crystal & system & theory & remark & trap energy E$_{T}$ − E$_{V}$ for the 0/-1 transition, with respect to the a-Al$_{2}$O$_{3}$ valence band [eV] \\
\hline
a-Al$_{2}$O$_{3}$/a-SiO$_{2}$ interface with a nearby oxygen vacancy & d$_{int}$ = 2.6 Å (in a-Al$_{2}$O$_{3}$, from interface #1) & TASK & one site in one model; a metastable level in HSE06; the glass itself may hold the carrier; includes a wider rearrangement of the stack; the same calculation in HSE06 missed its lab check & 5.17 \\